DFT results

We ran optPBE-vdW on the (10-10) surface of AgCuF6 (R-3) (4.5 Å film) and found that its maximum local spin moment is 0.000 Bohr magnetons.

We ran r2SCAN+rVV10 on Ta2VO6 (P42/mnm) (remark: not the ground state) and found that its maximum local spin moment is 2.192 Bohr magnetons.